First-principles data

Task: estimate the GGA-PBEsol result for NaAuH2S2 [Pm, no. 6].
Answer: ΔH_f -0.33 eV/atom

Task: estimate the SevenNet-0 (machine-learned potential) result for CsK3S2 [P-4m2].
Answer: ΔH_f -1.05 eV/atom

Q: What does PET-OMat-S (machine-learned potential) give for WAg5Zn4 intermetallic [P4/mmm, no. 123]?
A: The ΔH_f is 0.11 eV/atom.

Task: estimate the HSE result for CoAl2SeO8 [Cmmm, no. 65].
Answer: ΔH_f -1.71 eV/atom

Task: estimate the RPA@r2SCAN result for cubic ZrO2 [Fm-3m, no. 225].
Answer: ΔH_f -3.65 eV/atom
When ZrO2 (monoclinic, P21/c) is measured, the formation enthalpy is -258.5 kcal/mol (298 K).

Q: What does GGA-PBEsol give for C3Ge3Si2 [R3m, no. 160]?
A: The ΔH_f is 0.98 eV/atom.

Q: What does LDA give for CaCoPdGe2 [I-4m2] (remark: doubtful: it includes the strain energy of another functional's geometry)?
A: The ΔH_f is -0.59 eV/atom.

Task: estimate the GGA-PBEsol result for tantalum niobium tungsten carbide (TaNb2WC4) [R3m, no. 160].
Answer: ΔH_f -0.45 eV/atom

Q: What does r²SCAN give for CaYB2O6 [R-3, no. 148]?
A: The ΔH_f is -2.97 eV/atom.

Task: estimate the optB88-vdW result for Cd3SnSeTe3 [R3m, no. 160] (remark: doubtful: it includes the strain energy of another functional's geometry).
Answer: ΔH_f -0.35 eV/atom

Q: What does GGA-PBEsol give for Pt3Cu2 intermetallic [R-3m, no. 166]?
A: The ΔH_f is -0.05 eV/atom.

Q: What does PET-OMat-S (machine-learned potential) give for Ni3Co4Ag intermetallic [Cm, no. 8]?
A: The ΔH_f is 0.14 eV/atom.

Task: estimate the HSE result for Zr2CuAu3 intermetallic [P4mm, no. 99] (remark: doubtful: it includes the strain energy of another functional's geometry).
Answer: ΔH_f -0.49 eV/atom

Q: What does GGA-PBEsol give for ordered Zn0.4Hg0.6S0.2Se0.8 [R3m, no. 160]?
A: The ΔH_f is -0.35 eV/atom.

Task: estimate the LDA result for magnesium gold boride (MgAuB4) [P6/mmm, no. 191].
Answer: ΔH_f 0.27 eV/atom

Q: What does HSE give for Hf4C3O [R-3m, no. 166]?
A: The ΔH_f is -1.45 eV/atom.

Q: What does PET-OMat-S (machine-learned potential) give for yttrium ruthenium aluminum arsenide (YRu3AlAs) [P-6m2, no. 187]?
A: The ΔH_f is -0.40 eV/atom.

Q: What does MACE-MPA-0 (machine-learned potential) give for Ti2Mo5 intermetallic [C2/m, no. 12]?
A: The ΔH_f is -0.15 eV/atom.

Task: estimate the GGA-PBEsol result for Au2NiIn intermetallic [I4/mmm, no. 139].
Answer: ΔH_f -0.07 eV/atom

Q: What does rVV10 give for C2H5N3O3 [Cc, no. 9]?
A: The ΔH_f is -0.45 eV/atom.

Q: What does GGA-PBEsol give for AuCdAlTe3 [Cm]?
A: The ΔH_f is -0.27 eV/atom.

Task: estimate the LDA result for B2 NiAl [Pm-3m] (remark: doubtful: it includes the strain energy of another functional's geometry).
Answer: ΔH_f -0.70 eV/atom
In experiments on NiAl (Pm-3m), the formation enthalpy is -118 kJ/mol.

Task: estimate the SCAN+rVV10 result for Fe4Pd4Pt5 intermetallic [I4/m, no. 87] (remark: doubtful: it includes the strain energy of another functional's geometry).
Answer: ΔH_f -0.32 eV/atom

Q: What does PET-MAD-S 1.6 (machine-learned potential) give for TaTi2Mo3 intermetallic [I4/mmm, no. 139]?
A: The ΔH_f is -0.12 eV/atom.